Simulation summary

missing oxygen atom in the amorphous InGaZnO4 network, 168-atom supercell, sample 1, E_F at the CBM, referenced to ½O2 by r2SCAN meta-GGA (remark: a learned potential made the glass; not checked against measurements) => combined formation (lowest) and long-range migration energy, E_f + E_b, in the +2 charge state 3.41 eV